Simulation summary

formula & space group & method & remark & phonon-limited resistivity at 295 K [μΩ cm] & electron mean free path at 295 K, as ρλ over the phonon-limited resistivity [nm] \\
\hline
B2 RhGa & Pm-3m, #221 & PBEsol + Boltzmann transport with electron-phonon scattering & the same calculation in r2SCAN missed its lab check & 11.4 & 12.2 \\